DFT results

We ran DFT (r2SCAN) on EuFe₄Al₈ in I4/mmm, #139 and found that its mean atomic volume is 14.9 A^3/atom.
When CsMnCl₄ in R3̄, #148 (element: Mn) is calculated with PBEsol+U+V, the average U value from linear response theory is 6.10 eV, the average intersite interaction V with the ligands from linear-response theory is 0.33 eV and the PBEsol+U+V d-orbital weight at the VBM is 0.0 %.
We ran DFT-PBE on CePt₃ in Pm3̄m, #221 and found that its mean atomic volume is 18.1 A^3/atom.
We ran rev-vdW-DF2 on MgZr2Br6 in P-3m1 and found that its mean atomic volume is 25.2 A^3/atom.
When Na2MgNiF6 in Pc is calculated with r2SCAN+U, the mean atomic volume is 11.5 A^3/atom.
When MgThI5Br in P1 (no spin) is calculated with r2SCAN+U, the mean atomic volume is 48.0 A^3/atom.
When RbAuBr₂ in I4/mcm, #140 is calculated with r2SCAN+rVV10, the net spin moment is 0.00 μ_B/atom.
We ran DFT (r2SCAN) on Mg2Cd3Te5 in R3m and found that its density ρ is 4.90 g/cm3, its energy relative to the most stable decomposition products is 0 meV/atom and its cohesive energy is 2.56 eV per atom.
We ran hybrid DFT (HSE06) on TlBiO2 in C2/c and found that its calculated energy gap is 2.16 eV.
We ran DFT-PBE on Zr₆CoCd₂ in P6̄2m, #189 and found that its formation energy is -0.14 eV per atom.
We ran hybrid DFT (HSE06) on KGaSe2 in I-42d and found that its calculated energy gap is 2.73 eV.
We ran DFT-PBE on ordered Ta₀.₅Nb₀.₅C in R3̄m, #166 and found that its net spin moment is 0.00 μ_B/atom.
Measurements on MnSn(BO3)2 (R-3) find a density of 4.78 g/cm³ (tusionite, dolomite type, calculated from cell, X-ray). When dolomite-type MnSn(BO₃)₂ is calculated with DFT-PBE, the density ρ is 4.64 g/cm3, the energy relative to the most stable decomposition products is -2 meV/atom and the cohesive energy is 5.80 eV per atom.
We ran r2SCAN+rVV10 on RaThBr₆ in P3̄1c, #163 and found that its density ρ is 4.80 g/cm3, its energy relative to the most stable decomposition products is 89 meV/atom and its cohesive energy is 4.20 eV per atom.
When CrSb₃O₆ in Ima2, #46 is calculated with r2SCAN+U, the largest local moment is 2.43 μ_B, the μ_0M_s is 0.00 T and the energy advantage of parallel spin alignment over the best alternative arrangement is -40 meV per magnetic atom.
We ran DFT-PBE on rhombohedral lead zirconate in R3c, #161 (compare: mixture) and found that its bandgap (GGA-PBE) is 3.06 eV.